DFT results

monoclinic WVPbO6 [C2] / r2SCAN+U / calculated energy band gap 1.2 eV
orthorhombic Zn5Au4La2 [Fmmm] / r2SCAN / hyperbolic bandwidth 0.00 eV / ⟨ε2^inter⟩ (800–2500 nm) 45
L12 Al3Tm / r2SCAN / bulk modulus B0 87 GPa
Zr4NbC4 [I4/m] / r2SCAN / hydrostatic bulk modulus 197 GPa